α-AlF3(01-12) at its fivefold site, top Al atom (originally bonded to 5 F) carrying 2 I (the surface has 2 F fewer), 1.92 nm² cell / r2SCAN+rVV10 (remark: a state may be metastable) / Bader charge of the Al atom: 2.57 e / sum of the Bader charges of the ligands: -1.36 e / outward displacement of the Al atom: 0.19 Å / d_min(Al–surface): 1.74 Å / number of surface bonds retained by the Al atom: 4
a-Al₂O₃ with 7.2 F/nm², top Al atom (originally bonded to 2 O and 2 F) carrying 3 Cl (the surface has 3 F fewer), 1.11 nm² surface cell / r2SCAN+rVV10 (remark: a state may be metastable; one patch of a glass that a learned potential made; the surface is metastable, as it has a lower form) / Bader charge of the Al atom: 2.50 e / sum of the Bader charges of the ligands: -2.46 e / outward displacement of the Al atom: 0.91 Å / d_min(Al–surface): 1.82 Å / number of surface bonds retained by the Al atom: 1